Simulation summary

crystal & case & functional & remark & result \\
\hline
bare m-HfO$_{2}$(-111) surface & W atom (in Cl5W; bonded to 5 Cl, and to O of the surface) of reacted WCl6 (split into Cl5W (on Hf and O) and Cl (on Hf)), at a coverage of 0.76/nm² & HSE06 ΔSCF on r2SCAN+rVV10 geometries & not checked against measurements; other products may be lower; less sure, as electrons probably drifted into a level that the hole pulls down; less sure for a transition metal in a compound & E$_{B}$(W 4f7/2) − E$_{B}$(W 4f7/2 of W bonded to 6 Cl in gas-phase WCl$_{6}$) -1.98 eV \\
adsorbate-free Cu (111) facet & W atom (in Cl3W; bonded to 3 Cl, and to 4 Cu of the surface) of the adsorbed product of the step WCl4* → WCl3* + Cl* (earlier: WCl5 dissociates at its bond to Cl), at a coverage of 1.14/nm² & RPBE ΔSCF on r2SCAN+rVV10 geometries & not checked against measurements; the product may have lower forms; about the mean of a spin-split line; less sure for a transition metal in a compound & XPS chemical shift of W 4f7/2 vs. W bonded to 6 F in WF$_{6}$(g) (adsorbate-free surface work function added) -8.49 eV \\
clean NiSi(010) surface (indexed in Pnma with b as the shortest axis) & W atom (bonded to 4 N, and to Ni of the surface) of intact adsorbed W(NtBu)2(NMe2)2, at a coverage of 0.44/nm² & RPBE ΔSCF on r2SCAN+rVV10 geometries & not checked against measurements; the thin slab distorts; the surface is metastable, as it has a lower form; partly dissociated, with a bond stretched by over 18%; less sure for a transition metal in a compound & core-level W 4f7/2 binding-energy shift (relative to W bonded to 4 N in gaseous W(NtBu)2(NMe2)2, after adding the adsorbate-free surface's work function) -0.92 eV \\